Calculated properties

With HSE06+D3, we obtain for EuRu<sub>4</sub>Sb<sub>12</sub> (Im-3) a formation energy of -0.50 eV/atom.